At the optB88-vdW//rev-vdW-DF2 level, the reaction Rh(acac)(cod)* → Rh(cyclo[CH2CH2CHCHCH2CHCHCH])(acac)* + H* on Rh(111) precovered with 10.2 Si per nm² (1.57 nm² cell, acac: acetylacetonate, cod: 1,5-cyclooctadiene) (remark: the same calculation in rev-vdW-DF2 missed its lab check on clean surfaces' barriers; the barrier may be far too high, as the path may not begin at the reactant's lowest pose; the surface itself rearranges; only an estimate, as no saddle converged; it binds differently on the clean surface) shows a change in apparent activation energy relative to the clean surface, both measured from the gas phase of -0.59 eV.
According to optB88-vdW//rev-vdW-DF2, the reaction RuCp2* → Ru(Cp)* + (Cp)* on Ru(0001) precovered with 1.3 (Cp) per nm² (simulation cell of 1.59 nm² in the surface plane) (remark: the same calculation in rev-vdW-DF2 missed its lab check on clean surfaces' barriers; DFT didn't follow the whole path; it binds differently on the clean surface; the clean surface's value is doubtful) has a change in apparent activation energy relative to the clean surface, both measured from the gas phase of 0.50 eV.